Calculated properties

InSe (0001) [P-6m2]/cubic BAs (111)B by r²SCAN+rVV10 => work of separation 0.24 J/m², shortest distance across 3.66 Å
P2/c ScTaO4(110) on Fm-3m Rb2PbCl6(110) by r²SCAN+rVV10 => work of separation 0.29 J/m², shortest distance across 2.78 Å, interface dipole 0.19 eV
tetragonal Sr2TiO4 (001)/cubic InP (100) by r²SCAN+rVV10 => work of separation 0.88 J/m², shortest distance across 2.14 Å, interface dipole -2.87 eV
TiAl(101) on TiAl-ended Ti3AlC(001) (antiperovskite structure) by r²SCAN+rVV10 => work of separation 2.97 J/m², work of adhesion (at most twice the metal's surface energy) 2.97 J/m², contact angle 63 degrees, spacing 2.30 Å
hexagonal VP (10-10)/Chevrel-phase Mo3Te4 (10-11) by r²SCAN+rVV10 => work of separation 1.00 J/m², shortest distance across 2.45 Å, contact potential -0.21 eV
3C-Ag (100)/B2 NdCd (100) by r²SCAN+rVV10 => work of separation 2.11 J/m², shortest distance across 2.82 Å, contact potential 1.40 eV
Pnma YF3(010) on C2/m SrBi2O4(100) by r²SCAN+rVV10 => work of separation 0.24 J/m², shortest distance across 3.10 Å, interface dipole 0.11 eV
TiO2 (101) [P4_2/mnm]/hexagonal LiO (0001) by r²SCAN+rVV10 => work of separation 0.52 J/m², shortest distance across 1.85 Å, interface dipole 1.53 eV
H-phase Ti2AlN (0001)/B1 HoAs (100) by r²SCAN+rVV10 => work of separation 2.59 J/m², shortest distance across 2.56 Å, contact potential 0.85 eV
Ta-terminated tungsten carbide-type TaN (10−11) covered by Ir (001) by r²SCAN+rVV10 (remark: this method failed its lab check) => work of separation 6.12 J/m², work of adhesion (at most twice the metal's surface energy) 6.12 J/m², contact angle 44 degrees
rhombohedral NaScO2 (10-14)/monoclinic Zn2V2O7 (021) by r²SCAN+rVV10 => work of separation 0.67 J/m², shortest distance across 1.93 Å, interface dipole -1.53 eV
rhombohedral TlSbTe2 (10-14)/tetragonal PrOCl (001) by r²SCAN+rVV10 => work of separation 0.27 J/m², shortest distance across 3.41 Å, interface dipole -0.01 eV